Calculated properties

* AlGaCu, (110) film, about 8 Å thick, with silicon in place of the outermost aluminum: PBEsol density of states within about 0.2 eV of the Fermi level 0.405 states/eV per atom
* Cd3F2Br4 (I4/mmm), (100) surface, 8.1 Å film: PBE+D4 calculated band gap 2.38 eV
* ZrHf2Si3O12 (P1, No. 1): revPBE (remark: doubtful: it includes the strain energy of another functional's geometry) energy of mixing from HfSiO4 and ZrSiO4 in the P2 structure -0.672 meV/atom
* Nb2TaN3 (P-6m2, No. 187), Bi at the Nb position, (0001)-oriented, in-plane biaxial strain of +1.5%, 1 of 8 sites doped: PBEsol density of states within about 0.4 eV of the Fermi level 0.204 states/eV per atom
* CoB (cobalt monoboride) (Pnma, No. 62), (100)-oriented surface, film thickness 10.2 Å: PBEsol surface energy 3.53 J/m²
* PtPd3Ge2Si2 (Pm, No. 6): PET-MAD-S 1.6 (machine-learned potential) bulk modulus 141 GPa
* Si3N4 (trisilicon tetranitride), (0001) film, about 7 Å thick, with antimony in place of the outermost nitrogen: PBE electron affinity 3.67 eV
* Ga4Se3S (P3m1, No. 156), Zn at the Ga position (site 3 of 4), 1/16 substitution: LDA (remark: doubtful: it includes the strain energy of another functional's geometry) substitution energy 0.63 eV